compound & space group & functional & result \\
\hline
Bi2Sb2TeSe5 & No. 11 & r2SCAN+rVV10 & calculated ΔE (lowest direct gap − fundamental gap, free-standing 1L) 0.01 eV; ionisation energy of a free-standing layer 5.72 eV; ΔE_vac across an isolated layer 0.00 eV; calculated band gap increase from bulk to freestanding monolayer 0.59 eV; total magnetic moment per area of an isolated single layer 0 μB per nm² \\
titanium niobium telluride (TiNb4Te8) & No. 194 & r2SCAN+rVV10 & density ρ 7.18 g/cc; energy relative to the most stable decomposition products -13 meV/atom; cohesive energy E_c 4.64 eV atom⁻¹; density of states at the Fermi energy 0.35 per eV per atom \\
Sc3NbFe4Co2Be2 & No. 8 & BEEF-vdW & magnetic moment 0.00 μ_B/atom \\
BaMn2O4 & I41/a & r2SCANh & calculated band gap 3.27 eV \\
Sc2IrO5 & C2/c & DFT-r2SCAN & formation energy -2.66 eV atom⁻¹ \\
Ru-Cu-Zn compound RuCuZn2 & No. 139 & DFT-r2SCAN & volume per atom 12.9 Å^3/atom \\
magnesium cadmium sulfide (Mg4CdS5) & No. 119 & DFT-HSE06 & calculated E_g (direct) 3.74 eV \\
Mo3GaC2 & P-6m2 & DFT-r2SCAN & volume per atom 12.1 Å^3/atom \\